Simulation summary

Formula & Case & Functional & Distance from the Ca atom to its nearest neighbour, Ge (charge +1) [Å] & Displacement of the Ca atom from the lattice site (charge +1) [Å] & Distance from the Ca atom to its nearest neighbour, Ge (charge 0) [Å] & Displacement of the Ca atom from the lattice site (charge 0) [Å] & Distance from the Ca atom to its nearest neighbour, Ge (charge -1) [Å] & Displacement of the Ca atom from the lattice site (charge -1) [Å] \\
\hline
zinc-blende GeSi & substitutional calcium impurity at the silicon site & DD-RSH-CAM & 2.74 & 1.20 & 2.71 & 1.16 & 2.73 & 1.15 \\